Calculations on Ag2WTe4 in No. 121 with r2SCAN+rVV10 yield a volume of 31 Å^3/atom.